Calculated properties

[HSE12s] NiAsS (space group Pca21), (010) surface, 11.2 Å film: density of states within about 0.2 eV of the Fermi level = 0.404 states/eV per atom
[DFT-PBEsol] Au₃Pt, (11-20) film, ~7 Å slab cut parallel to the {110} planes of the cubic parent structure (remark: doubtful): density of states within about 0.2 eV of the Fermi level = 0.508 states/eV per atom
[HSE12s] GeMnTa (space group P6̄2m), (101̄0) face, 5.6 Å thick film: density of states within about 0.2 eV of the Fermi level = 0.634 states/eV per atom, spin polarisation near the Fermi level = -31.55 %, largest spin moment on one atom = 4.096 μB
[hybrid DFT (HSE06)] Ni₇Zn₃ (space group C2/m): density of states within about 0.2 eV of the Fermi level = 0.282 states/eV per atom, spin polarisation near the Fermi level = -31.03 %, largest spin moment on one atom = 0.835 μB